Computed values

Q: What does LAK on r2SCAN geometries give for an O atom (bonded to 1 In and 2 Zn; 3.76 Å from the defect) at an O vacancy (charge +2; the missing O was bonded to 2 Ga and 1 Zn; nearest metals Ga at 2.5 Å, Ga at 2.9 Å, Zn at 3.0 Å, Ga at 3.6 Å and In at 3.8 Å) in low-density a-InGaZnO4 (ρ = 4.75 g/cm³) (remark: such values missed their lab check; a learned potential made the glass)?
A: The ¹⁷O quadrupole coupling C_Q (eQV_zz/h) is 4.30 MHz.